DFT results

formula & space group & method & computed energy gap for one spin direction [eV] \\
\hline
rubidium manganese thorium selenide RbMnThSe$_3$ & Cmcm, no. 63 & DFT-HSE06 & 2.75 \\